Compound	Symmetry	Functional	Formation energy [eV atom⁻¹]
AlBS3	Cc	DFT-r2SCAN	-0.77